a free-standing (111) film of 5 cation layers cut from polar orthorhombic (Pca21) ZrO2, polar axis c, with 1 × (Cl⁻ added on the positive face and H⁺ added on the negative face) per 46 Å² cell | one-shot HSE06 on r²SCAN+rVV10 orbitals and geometries (remark: not checked against measurements; sensitive to the arrangement of H) | IE shift vs. bare film (from bulk E_v, avg. of both faces) -0.34 eV